First-principles data

Task: estimate the HSE06-D3(BJ)//r²SCAN+rVV10 result for the reaction O-[C3H9Si]* + MoCl5 → O-MoCl4* + [C3H9Si]Cl at a full inhibitor layer of (dimethylamino)trimethylsilane (bound by SiMe3(NMe2) + H* → SiC3H9* + C2H7N; 2.8 per nm²), less one molecule per cell, on amorphous SiO2 surface bearing 4.1 OH groups per nm² (lateral cell area: 1.45 nm²) (remark: not checked against measurements; an unconfirmed saddle; one patch of a glass that a learned potential made; the slab has a lower form).
Answer: saddle-point energy relative to the isolated reactants 1.17 eV and activation barrier from the adsorbed state 1.98 eV

Task: estimate the r²SCAN+rVV10 result for the reaction [C4H7O2]* + MoCl5 → Cl* + [C4H7O2]MoCl4 at a full inhibitor layer of butanoic acid (bound by nPrCOOH + NH2* → C4H7O2* + NH3; 4.3 per nm²) on NH2/NH-terminated amorphous Si3N4 (4.3 NH2/nm², 4.3 NH/nm²) (lateral cell area: 1.16 nm²) (remark: not checked against measurements; a structure isn't fully relaxed; from a constrained structure, not a true saddle; its edge-sharing tetrahedra may be unusually reactive; one patch of a glass that a learned potential made; other bonds change too; the slab has a lower form).
Answer: saddle-point energy relative to the isolated reactants 3.62 eV

Q: What does optB88-vdW//r²SCAN+rVV10 give for the reaction HfCp(NMe2)3 → C11H22HfN3* + H* (by C-H scission; HfCp(NMe2)3 = (cyclopentadienyl)tris(dimethylamido)hafnium) at a full inhibitor layer of 1,2,4-triazole (bound by triazole → C2H3N3*; 3.8 per nm²), less one molecule per cell, on bare (0001) face of ruthenium (lateral cell area: 1.57 nm²) (remark: not checked against measurements)?
A: The saddle-point energy relative to the isolated reactants is -0.34 eV, the activation barrier from the adsorbed state is 0.96 eV, the transition-state destabilization by the inhibitor (positive if raised), inhibited minus uninhibited surface at their respective best sites is 1.84 eV and the reaction energy from the separated reactants to the adsorbed products is -1.00 eV.

Task: estimate the rev-vdW-DF2//r²SCAN+rVV10 result for the reaction Ru(C6H6)(chd) → Ru(chd)* + C6H6* (Ru(C6H6)(chd) = (benzene)(1,3-cyclohexadiene)ruthenium) at a full inhibitor layer of butanethiol (bound by BuSH → C4H9S* + ½ H2; 5.6 per nm²), less one molecule per cell, on bare TiN(100) slab (lateral cell area: 1.78 nm²) (remark: not checked against measurements; from a constrained structure, not a true saddle; its electronic state is in doubt; the inhibitors move aside, over an unknown barrier; the reference layer relaxed to a lower form).
Answer: saddle-point energy relative to the isolated reactants 3.97 eV, activation barrier from the adsorbed state 4.52 eV and transition-state destabilization by the inhibitor (positive if raised), inhibited minus uninhibited surface at their respective best sites 4.66 eV

Task: estimate the optB88-vdW//r²SCAN+rVV10 result for the reaction [C2H5S]* + HfCp(NMe2)3 → NMe2* + [C2H5S]Hf(C5H5)(NMe2)2 (HfCp(NMe2)3 = (cyclopentadienyl)tris(dimethylamido)hafnium) at a full inhibitor layer of ethanethiol (bound by EtSH + OH* → C2H5S* + H2O; 3.3 per nm²), less one molecule per cell, on amorphous HfO2 surface bearing 6.7 OH groups per nm² (lateral cell area: 1.19 nm²) (remark: not checked against measurements; a lower path may exist; from a constrained structure, not a true saddle; one patch of a glass that a learned potential made; the products lie above the transition state).
Answer: saddle-point energy relative to the isolated reactants -0.44 eV

Task: estimate the optB88-vdW//r²SCAN+rVV10 result for the reaction [C4H10O3P]H* + HfCl4 → [C4H10O3P]HfCl3* + HCl at a full inhibitor layer of butylphosphonic acid (bound by BuPO3H2 + OH* → PC4H10O3* + H2O; 4.5 per nm²) on hydroxylated monoclinic ZrO2(-111) with 4.5 bridging OH nm⁻² (lateral cell area: 1.33 nm²) (remark: not checked against measurements; an unconfirmed saddle; the reference layer relaxed to a lower form).
Answer: saddle-point energy relative to the isolated reactants 0.09 eV and activation barrier from the adsorbed state 1.37 eV

Q: What does rev-vdW-DF2//r²SCAN+rVV10 give for the reaction Si(nPr)(OMe)3 → SiC5H13O2* + CH2O* + H* (in which further bonds part too; Si(nPr)(OMe)3 = trimethoxy(propyl)silane) on bare Mo(110) (1.12 nm² cell) (remark: r2SCAN+rVV10 missed its lab check on barriers)?
A: The saddle-point energy relative to the isolated reactants is -1.36 eV and the largest barrier from a minimum on the path itself is 0.54 eV.

Task: estimate the r²SCAN+rVV10 result for the reaction Ru(dmpd)2 → C14H21Ru* + H* (by C-H scission; Ru(dmpd)2 = bis(2,4-dimethylpentadienyl)ruthenium) on a-MoO3 with 4.1 OH/nm² (Mo native oxide model) (lateral cell area: 1.46 nm²) (remark: this method missed its lab check on barriers; from a constrained structure, not a true saddle; its electronic state is in doubt; one patch of a glass that a learned potential made).
Answer: saddle-point energy relative to the isolated reactants 0.24 eV

Task: estimate the HSE06-D3(BJ)//r²SCAN+rVV10 result for the reaction MoCl5 → MoCl4* + Cl* at a full inhibitor layer of acetic acid (bound by AcOH + OH* → C2H3O2* + H2O; 5.4 per nm²), less one molecule per cell, on amorphous Al2O3 surface bearing 7.2 OH groups per nm² (lateral cell area: 1.11 nm²) (remark: not checked against measurements; a structure isn't fully relaxed; from a constrained structure, not a true saddle; one patch of a glass that a learned potential made; the reference layer relaxed to a lower form; the slab has a lower form).
Answer: saddle-point energy relative to the isolated reactants 1.33 eV, activation barrier from the adsorbed state 2.66 eV and transition-state destabilization by the inhibitor (positive if raised), inhibited minus uninhibited surface at their respective best sites 3.30 eV

Task: estimate the PBE0-D3(BJ) on r²SCAN+rVV10 geometries result for the reaction Si-O + HF → Si-F + H-O of one molecule with one Si-O bond in PSG with a 1:8 P:Si atomic ratio (modeled as Si32P4O74) (single 1.63 Å bond picked for low TS energy, attacked Si 4-fold coordinated by O, leaving O 2-fold coordinated by Si, bond angle at that O 127°) (remark: barely checked against measurements; the glass is a bond-switching model; probably about 0.2 eV too low, to judge by coupled cluster on molecules).
Answer: E_TS (vs. free gas + empty glass) 0.56 eV and E_TS − E(lowest state of the molecule beside the bond) 0.96 eV

Task: estimate the optB88-vdW//r²SCAN+rVV10 result for the reaction [C4H10O3P]H* + Ru(EtCp)2 → [C4H10O3P]Ru(EtCp)* + EtCpH (Ru(EtCp)2 = bis(ethylcyclopentadienyl)ruthenium) at a full inhibitor layer of butylphosphonic acid (bound by BuPO3H2 → PC4H10O3* + ½ H2; 5.4 per nm²), less one molecule per cell, on bare (110) face of tungsten (lateral cell area: 1.48 nm²) (remark: not checked against measurements; from a constrained structure, not a true saddle; the reference layer relaxed to a lower form).
Answer: saddle-point energy relative to the isolated reactants 5.03 eV and activation barrier from the adsorbed state 5.78 eV

Q: What does optB88-vdW//r²SCAN+rVV10 give for the reaction HfCp(NMe2)3 → C11H22HfN3* + H* (by C-H scission; HfCp(NMe2)3 = (cyclopentadienyl)tris(dimethylamido)hafnium) at a full inhibitor layer of 1-octanethiol (bound by OctSH → C8H17S* + ½ H2; 6.1 per nm²) on bare (111) face of copper (lateral cell area: 1.48 nm²) (remark: not checked against measurements; a structure isn't fully relaxed; a surface atom is drawn up, over an unknown barrier; from a constrained structure, not a true saddle; its electronic state is in doubt)?
A: The saddle-point energy relative to the isolated reactants is 3.75 eV, the activation barrier from the adsorbed state is 4.47 eV and the transition-state destabilization by the inhibitor (positive if raised), inhibited minus uninhibited surface at their respective best sites is 4.29 eV.

Task: estimate the HSE06-D3(BJ)//r²SCAN+rVV10 result for the reaction [C4H9O3P]H* + Ru(EtCp)2 → [C4H9O3P]Ru(EtCp)* + EtCpH (Ru(EtCp)2 = bis(ethylcyclopentadienyl)ruthenium) at a full inhibitor layer of butylphosphonic acid (bound by BuPO3H2 + OH* → PC4H10O3* + H2O; 4.7 per nm²), less one molecule per cell, on amorphous Ta2O5 surface bearing 4.7 OH groups per nm² (lateral cell area: 1.27 nm²) (remark: not checked against measurements; from a constrained structure, not a true saddle; one patch of a glass that a learned potential made; the reference layer relaxed to a lower form; the slab has a lower form).
Answer: saddle-point energy relative to the isolated reactants 0.50 eV and activation barrier from the adsorbed state 1.28 eV

Q: What does r²SCAN on r²SCAN+rVV10 geometries give for the reaction Si-F + HBr → Si-Br + HF of one molecule with one Si-F bond in fluorosilicate glass (SiOF) with 7 atomic percent fluorine (model composition Si36F8O68) (attack at Si bearing 1 F and 3 O, leaving F attached to 1 Si, one 1.57 Å bond chosen as representative) (remark: barely checked against measurements; the glass is a bond-switching model; probably about 0.2 eV too low, to judge by coupled cluster on molecules)?
A: The E_TS (vs. free gas + empty glass) is 1.97 eV and the E_TS − E(lowest state of the molecule beside the bond) is 2.06 eV.